Computed values

| crystal | symmetry | case | functional | remark | result |
|---|---|---|---|---|---|
| the reaction CH2* → CH* + H* on Ru(10-11) | - | - | harmonic transition-state theory on RPBE//rev-vdW-DF2 | - | decadic logarithm of the forward rate coefficient in s⁻¹ at 200 °C 11.9; decadic logarithm of the forward rate coefficient in s⁻¹ at 300 °C 12.1; decadic logarithm of the forward rate coefficient in s⁻¹ at 400 °C 12.2; lg(k<sub>rev</sub>/s⁻¹) at 300 °C, site-normalised, unit coverages 4.3 |
| SiH<sub>3</sub> on clean Mo(110) | - | coverage 0.89 per nm², intact | r2SCAN+rVV10 | at best metastable, as a reacted form is lower in r2SCAN+rVV10 | adsorbate net charge from Bader analysis -0.61 e; work function shift upon adsorption -0.13 eV; absolute value of the Hirshfeld magnetic moment on the adsorbate 0.00 Bohr magnetons |
| rutile TiO2 with 1 Hf for Ti in 8 formula units | - | (110) film clamped to the lattice of RuO2, space group P1 | PBEsol | not checked against measurements; for one orientation of the dopants | lowest zone-center optical phonon frequency of the 24-atom cell without LO-TO splitting 34 cm⁻¹; highest Γ-point optical phonon frequency (24-atom cell, without LO-TO splitting) 853 cm⁻¹ |
| Ruddlesden-Popper Sr<sub>2</sub>TiO<sub>4</sub> supercell (4 f.u.) in which Pb replaces 2 of the Sr atoms | - | lowest arrangement found, stress-free, space group P-1, the ideal Ruddlesden-Popper cell's axes a ≤ b, single domain at 0 K and fixed strain | r2SCAN+rVV10 with PBEsol's Born charges and ε∞ | this method missed its lab check | average static dielectric constant 49.4; static dielectric constant ε<sub>0</sub> in the a direction 79.3; static ε<sub>r</sub> along b 43.7; static dielectric constant along c 25.1 |
| wurtzite GaN | P63mc | Sc on Ga's site next to a vacancy of Ga, net spin 1 μB at charge -2 and 0 μB at charge -3 | HISS | this method missed its lab check | (2−/3−) CTL above the VBM 2.60 eV; (2−/3−) CTL below the CBM 1.46 eV |
| an NbOI2-type monolayer of NbOBr2 | - | at +4% biaxial strain, relaxed from a polar start | r²SCAN | not checked against measurements | 2D stress along the metal-oxygen chain axis (positive if tensile) 2.95 N/m; 2D stress along the halogen-bridged axis (positive if tensile) 2.77 N/m |
| deposition of RuAl<sub>6</sub>(s) from Ru(CO)<sub>5</sub>(g) and 6 Al(CH<sub>3</sub>)<sub>3</sub>(g), releasing 5 CO(g) and 18 CH<sub>3</sub>(g) | - | - | CCSD(T) with measured sublimation enthalpies and rev-vdW-DF2's formation energy of the solid | - | ΔH(298 K) of reaction 30.05 eV |
| gaseous HfCl2(dmp) | - | name: dichloro(3-dimethylaminopropyl)hafnium | ωB97M-V//ωB97X-D3(BJ) | not checked against measurements | IP_ad 5.19 eV |
| amorphous InGaZnO4 (cooled at 270 K/ps) | - | O atom (bonded to 1 In and 3 Zn; 3.07 Å from the defect) at an O vacancy holding two H (charge +2; as one H on metal and a hydroxyl; the missing O was bonded to 2 In and 1 Ga; nearest metals Ga at 1.8 Å, In at 2.4 Å, Zn at 2.9 Å, In at 3.0 Å and In at 3.7 Å) | LAK on r2SCAN geometries | such values missed their lab check; a learned potential made the glass | ¹⁷O quadrupolar coupling constant C_Q 2.83 MHz |
| α-AlF3(01-12) at its fivefold site | - | reaction Al(NMe2)* + F* + HNMe2(g) → Al(NMe2)2* + HF(g) at a top Al atom (originally bonded to 5 F), 1.92 nm² cell | ωB97M-V//r2SCAN+rVV10 | not checked against measurements; a state may be metastable | reaction energy of the ligand's uptake 1.68 eV |
| gas-phase dissociation FeCpH → FeH + Cp | - | - | r2SCAN-D4//ωB97X-D3(BJ) | not checked against measurements | bond cleavage energy at 0 K 3.68 eV |
| solid Ga(C14H26N3)(Et)2 (C14H26N3 has SMILES CC(C)(C)NCc1ccc(CNC(C)(C)C)[n-]1) | - | molecular crystal, space group P21/c, 4 formula units per primitive cell, hypothetical packing copied from the Al analogue | rev-vdW-DF2 | - | mean bond length ⟨d(Ga–N)⟩ 2.093 Å; mean bond length ⟨d(Ga–C)⟩ 1.987 Å; shortest C···H contact between neighbouring molecules 2.48 Å; smallest intermolecular H–H separation 2.12 Å; smallest intermolecular C–C separation 3.60 Å; shortest Ga···C contact between neighbouring molecules 4.31 Å |
| an isolated pair of neutral C and Te atoms | - | lowest electronic state found, positive if the Te end is positive | scalar-relativistic r2SCAN | - | electric dipole moment at an internuclear distance of 1.6 Å 3.38 D; electric dipole moment at an internuclear distance of 1.8 Å 2.83 D |
| iPrOH adsorbed on a free monolayer of MoS2 | - | coverage 0.72 per nm², intact | r2SCAN+rVV10 | - | adsorbate net charge from Bader analysis 0.00 e; vacuum energy level shift on adsorption -0.05 eV |
| Si-terminated bare CoSi<sub>2</sub>(111) surface (outermost trilayer Si-Co-Si) | - | surface Co atom (bonded to H and 7 Si; 0.6 Å below the adsorbate-free surface's top heavy atom) beside reacted SiH2(NHtBu)2 (split into C8H21N2Si (on Co and Si) and H (on Co and Si)), coverage 0.91 per nm² | r2SCAN ΔSCF on r2SCAN+rVV10 geometries | its lab check passed, but had no case like this; other products may be lower | binding energy offset of the cobalt 2p3/2 photoemission peak from the substrate's own peak -0.05 eV; Co 2p3/2 BE shift from the substrate line (initial-state part only) 0.08 eV; final-state relaxation term in BE(Co 2p3/2) − BE(substrate Co 2p3/2) -0.13 eV |
| nitrogen substituting for oxygen in amorphous indium gallium zinc oxide (In:Ga:Zn = 4:2:3) | - | at an O site originally bonded to Ga at 1.83 Å, Zn at 2.03 Å, In at 2.18 Å | HISS | a learned potential made the glass; not checked against measurements, and a related check on crystals missed; one site in one model | (+/−) CTL below the CBM 0.76 eV; (+/−) CTL above the VBM 2.28 eV |
| the gas-phase dissociative electron attachment e⁻ + HfHCl → HfCl⁻ + H | - | - | CCSD(T)//ωB97X-D3(BJ) | not checked against measurements | 0 K thermochemical threshold energy 2.43 eV |
| CuAu-ordered GaAlAs<sub>2</sub> | - | Cu incorporated on the Ga sublattice (Cu<sub>Ga</sub>), an ordered alloy | G₀W₀@r2SCAN + r2SCAN relaxation energies | less sure for a partly filled d or f shell; not converged with the cell's size; not checked against measurements | (−/2−) CTL above the VBM 0.93 eV |
| individual Zn atom on a free-standing 1H-MoSe<sub>2</sub> membrane with a defect cut from its upper face by removing one Mo and three Se atoms bonded to it | - | - | HSE06+rVV10 on r2SCAN+rVV10 geometries | the same calculation in r2SCAN+rVV10 missed its lab check | binding energy at the global-minimum site with respect to the free atom, positive if bound 1.87 eV; penetration transition-state energy vs. free atom -1.67 eV; most favorable site energy, adatom on the perfect sheet as reference -1.64 eV; relative energy of the pass-through transition state (zero: adatom on pristine sheet) -1.44 eV |
| SiH3SiH2SiH2 adsorbed on Ni/Si-terminated NiSi(111) | - | - | optB88-vdW//rev-vdW-DF2 | the same calculation in rev-vdW-DF2 missed its lab check | formation energy ΔE<sub>f</sub> with respect to gaseous SiH<sub>4</sub> and H<sub>2</sub> -1.00 eV |
| Σ3 (110) twist grain boundary in CsCl-type RuAl | - | - | r²SCAN | not checked against measurements | work of separation per unit area 4.20 J/m2 |
| bixbyite diindium trioxide | No. 206 | vacancy–vacancy defect pair (Va<sub>In</sub>–Va<sub>O</sub>), charge 0, spin 1/2, on the In site with 6 O at a mean 2.19 Å, about C1 symmetry, nucleus: In with 6 O at 2.11 to 2.22 Å, 4.66 Å from the atom with the most spin | r2SCAN on HSE06 geometries | this charge is never the stable one; the isotropic part lacks core polarization | ¹¹⁵In isotropic hyperfine constant -23.3 MHz; axial component of the ¹¹⁵In hyperfine tensor, (A∥ − a<sub>iso</sub>)/2 0.92 MHz |
| MoS<sub>2</sub>/WS<sub>2</sub>/MoS<sub>2</sub> trilayer with AbA CaC AbA stacking | - | sites lettered from the bottom, anions in capitals, strained to a common lattice | rev-vdW-DF2 | not checked against measurements | absolute VBM position (referenced to the vacuum above) -5.545 eV; conduction band edge with respect to the vacuum level above the slab -4.432 eV |
| bare W(110) slab | - | reaction Ru(EtCp)2 → C14H17Ru* + H* (by C-H scission; Ru(EtCp)2 = bis(ethylcyclopentadienyl)ruthenium) at a full inhibitor layer of acetylacetone (enol) (bound by Hacac → C5H7O2* + ½ H2; 2.7 per nm²), 1.48 nm² cell | optB88-vdW//r2SCAN+rVV10 | not checked against measurements; an unconfirmed saddle | transition-state energy referenced to the reactants at infinite separation 1.21 eV; activation barrier from the adsorbed state 2.17 eV; change in transition-state energy on inhibition, inhibited minus uninhibited, most favourable site on each surface 4.33 eV |